Simulation summary

## Mg3ZnO4 [R-3m]
rigid-ion Morse (force field) results
energy per atom referenced to the P3m1 structure: -128.7 meV/atom

## 2H-SiC [P63mc], started as wurtzite
rev-vdW-DF2 results
energy per atom referenced to the P3m1 structure: -788.4 meV/atom

## ordered Hg0.5Mg0.5Se [P6_3mc]
DFT-r2SCAN results
energy per atom referenced to the P3m1 structure: 5.26 meV/atom

## CuPt-type In0.5Ga0.5As
DFT-PBE results
remark: doubtful: it includes the strain energy of another functional's geometry
energy per atom referenced to the P3m1 structure: -11.36 meV/atom

## perovskite YScO3
SevenNet-0 (machine-learned potential) results
energy per atom referenced to the P3m1 structure: -95.62 meV/atom

## ordered Sn0.5Ge0.5 [P6_3/mmc]
DFT (LDA) results
remark: doubtful: it includes the strain energy of another functional's geometry
energy per atom referenced to the P3m1 structure: 79.00 meV/atom

## SnSi2 [I4/mmm]
GFN1-xTB (tight binding) results
energy per atom referenced to the P3m1 structure: 24.80 meV/atom

## 15R-ZnS
DFT-PBEsol results
energy per atom referenced to the P3m1 structure: 0.02 meV/atom

## ordered ZnS0.5Se0.5 [P-4m2]
DFT-PBE results
energy per atom referenced to the P3m1 structure: -3.91 meV/atom

## ordered Si0.5Ge0.5 [P6_3/mmc]
DFT-r2SCAN results
remark: doubtful: it includes the strain energy of another functional's geometry
energy per atom referenced to the P3m1 structure: 454.4 meV/atom

## ordered PbS0.5Te0.5 [P4/mmm]
DFT-PBE results
remark: doubtful: it includes the strain energy of another functional's geometry
energy per atom referenced to the P3m1 structure: 13.64 meV/atom

## ordered Cd0.5Hg0.5Se [P-4m2]
r2SCAN+rVV10 results
energy per atom referenced to the P3m1 structure: -1.12 meV/atom

## gamma-TiAl [P4/mmm]
MEAM (force field) results
energy per atom referenced to the P3m1 structure: -264.6 meV/atom

## ordered CdSe0.5Te0.5 [P-4m2]
DFT-r2SCAN results
energy per atom referenced to the P3m1 structure: -5.97 meV/atom

## orthorhombic LaScO3 [Pnma]
PW91 results
remark: doubtful: it includes the strain energy of another functional's geometry
energy per atom referenced to the P3m1 structure: -212.8 meV/atom

## Y3ScO6 [R-3]
DFT-r2SCAN results
energy per atom referenced to the P3m1 structure: -104.3 meV/atom

## zinc-blende GeC [F-43m]
GFN1-xTB (tight binding) results
energy per atom referenced to the P3m1 structure: -4.39 meV/atom

## TiTa [Cmmm]
PET-MAD-S 1.6 (machine-learned potential) results
remark: doubtful: it relaxed to a cell whose proportions differ from the given one's by over 8%
energy per atom referenced to the P3m1 structure: -71.28 meV/atom

## B2 TiCu [Pm-3m], initialized in the P4/mmm phase
DFT-PBE results
remark: doubtful: it includes the strain energy of another functional's geometry
energy per atom referenced to the P3m1 structure: -173.2 meV/atom

## ordered InP0.5As0.5 [P-4m2]
r2SCAN+D3(BJ) results
remark: doubtful: it includes the strain energy of another functional's geometry
energy per atom referenced to the P3m1 structure: -2.04 meV/atom

## Ga2AsBi [R3m]
MACE-MPA-0 (machine-learned potential) results
energy per atom referenced to the P3m1 structure: -6.70 meV/atom

## Ge2Si [I4/mmm]
PET-OMat-S (machine-learned potential) results
energy per atom referenced to the P3m1 structure: 378.8 meV/atom

## ordered Zr0.5Ti0.5N [P4/mmm]
MACE-MPA-0 (machine-learned potential) results
energy per atom referenced to the P3m1 structure: 37.67 meV/atom

## CuAu-ordered In0.5Ga0.5Sb [P-4m2]
RPBE results
energy per atom referenced to the P3m1 structure: -16.65 meV/atom